Compound & Space group & System & Method & Remark & Result \\
\hline
Ba2LaTaO6 & P21/c & Ba vacancy & r²SCAN with HSE06 band edges & further charges may be stable & photoluminescence linewidth at 300 K for recombination of a conduction-band electron with the defect in charge state -1 0.74 eV \\
β-Ga2O3 & C2/m & Ge on Ga's site next to Ti on Ga's site & HSE06 hybrid DFT & - & (+1/+2) defect level above the top of the valence band 3.18 eV; (+1/+2) defect level below the bottom of the conduction band 1.01 eV \\
hexagonal perovskite Ba$_{3}$CaRu$_{2}$O$_{9}$(10$\bar{1}$0) surface & - & top layer 2 Ba (out of Ba$_{2}$Ru$_{2}$), then 2 O, 2 O, 2 Ru (out of Ba$_{2}$Ru$_{2}$) and 4 O, from the bulk band edges & HSE06 hybrid DFT & - & VBM depth below vacuum 4.46 eV \\
FeSi$_{64}$(100) surface & P$\bar{4}$3m & top layer 8 Si, then 8 Si, 8 Si, 8 Si, 8 Si, 8 Si and FeSi$_{8}$ & r2SCAN meta-GGA & - & WF 4.80 eV \\
Sm(IO3)3 & P21/c & Mg on Sm's site & HSE06 hybrid DFT & 4f levels left out & (+1/+3) defect level above the top of the valence band 1.01 eV; (+1/+3) defect level below the bottom of the conduction band 3.98 eV; (−1/+1) defect level above the top of the valence band 1.13 eV; (−1/+1) defect level below the bottom of the conduction band 3.86 eV \\
Al4GeO8 & C2/m & Al and Ge on each other's sites, charge: 0 & r2SCAN meta-GGA & - & antisite pair formation energy (nearby sites) 0.44 eV \\
Cu$_{0.75}$Ag$_{0.25}$GaSe$_{2}$ & I$\bar{4}$2d & random alloy & r2SCAN meta-GGA & - & ⟨d$_{NN}$(Cu–Se)⟩ 2.42 Å; ⟨d$_{NN}$(Ag–Se)⟩ 2.61 Å \\
Sr$_{4}$Cu$_{2}$O$_{7}$ & P2$_{1}$/c & Pm$_{\mathrm{Sr}}$ defect, Wyckoff 4e, x = 0.29, y = 0.22, z = 0.21, equilibrated with the competing phases the compound would decompose into & r²SCAN with HSE06 band edges & further charges may be stable & defect formation energy at the valence band maximum (q = +1) -1.38 eV \\
Sr3Al2P4 & C2/c & (110) surface, ending in AlP over Sr & r2SCAN meta-GGA & - & surface formation energy 0.81 J/m2 \\
orthorhombic SnSe & Pnma & Se$_{\mathrm{i}}$ defect & r²SCAN+rVV10 with HSE06 band edges & further charges may be stable & emission linewidth at 300 K for hole capture by the -2 charge state 0.29 eV \\
KPrF4 & Pnma & (100) surface, ending in half a plane of F over 2 F and F & r2SCAN meta-GGA & 4f levels left out & calculated E$_{g}$,surf 6.60 eV \\
wurtzite ZnO & - & F$_{\mathrm{O}}$-F$_{\mathrm{O}}$ complex & r2SCAN meta-GGA & - & E$_{bind}$ for (F$_{\mathrm{O}}$–F$_{\mathrm{O}}$)$^{+2}$ from F$_{\mathrm{O}}^{+1}$ + F$_{\mathrm{O}}^{+1}$ (energy cost of separating the pair) -0.48 eV \\